Computed values

According to r²SCAN, the (001) surface of V2Pt3 (I4/mmm) has a work function of 4.72 eV.
According to DD-r²SCANH with spin-orbit coupling, LaGaSe2 (Pm) has a calculated band gap of 1.09 eV.
According to r²SCAN+rVV10, hexagonal NaTaSe2 (#194) has a density of 7.55 g/cm³, an energy above competing phases of -17 meV/atom and a cohesive energy of 4.83 eV/atom.
At the r²SCAN level, tetragonal Ti4WIr3 (#139) shows a formation energy of -0.80 eV per atom.